## scheelite gadolinium(III) arsenate, on the lattice of GdTaO4
PBEsol results
maximum local spin moment: 6.897 μ_B